Calculated properties

HSE06 gives Y3Fe2Hg [#123] (remark: not the ground state; doubtful) a Voigt–Reuss–Hill shear modulus of 34.91 GPa, a Young's modulus E in the Hill approximation of 88.19 GPa, a C11 of 90.21 GPa, a C12 of 53.68 GPa, a C13 of 44.19 GPa and a C33 of 94.43 GPa. PET-OMat-S (machine-learned potential) predicts that Cu2CdSnS2Se2 [#42] has a Voigt–Reuss–Hill shear modulus of 21.62 GPa, a Young's modulus E in the Hill approximation of 57.61 GPa, a Poisson's ratio (Hill) of 0.332, a longitudinal sound velocity v_l (polycrystalline) of 4.094 km/s, a transverse sound velocity v_t of the polycrystalline aggregate of 2.052 km/s and a θ_D^el of 239.4 K.